Calculated properties

Task: estimate the transition-state theory on r2SCAN+rVV10 result for an isolated Ir adatom on Cu(100) (remark: this method missed its lab check on barriers; the prefactor is assumed, and may be tenfold off).
Answer: adatom-surface atom exchange rate per path at 25 °C 4.7 s⁻¹, adatom-surface atom exchange rate per path at 100 °C 1100 s⁻¹, adatom-surface atom exchange rate per path at 250 °C 570000 s⁻¹ and adatom-surface atom exchange rate per path at 400 °C 1.8e+07 s⁻¹